Computed values

lonsdaleite (C) in P63/mmc, (0001) surface, 8.3 Å film, hydrogen-capped by r²SCAN+D3(BJ) → E_vac − E_VBM 3.41 eV